First-principles data

With GGA-PBEsol, we obtain for the band of the Si-O stretch of OH bonded to Si (one mode per cell) at the reacting site after the step O-H* + RuCp2 → O-Ru(C5H5)* + CpH on α-cristobalite SiO2(101) with a single-silanol density of 4.9 nm⁻² (1.6 nm² surface cell) (remark: not checked against measurements; the product may have lower forms; rough, from few k-points) a per-cell infrared absorption intensity summed over x and y in the surface plane of 230 km/mol.